{"compound": "a free-standing (112) film of 8 cation layers cut from tetragonal (P42/nmc) ZrO2", "system": "indexed on a 3.6 × 3.6 × 5.2 Å cell, with 3 × (O replaced by NH) on each face per 37 Å² cell", "method": "one-shot HSE06 on r²SCAN+rVV10 orbitals and geometries", "remark": "not checked against measurements; sensitive to the arrangement of H; the k-mesh can miss a band edge", "electron affinity from the bulk CBM, averaged over both surfaces [eV]": 0.50}
{"compound": "the gas-phase dissociation NiCl2(thf) → NiCl(thf) + Cl", "system": "thf: tetrahydrofuran", "method": "r²SCAN-D4//ωB97X-D3(BJ)", "remark": "not checked against measurements", "bond dissociation energy D_0 [eV]": 3.61}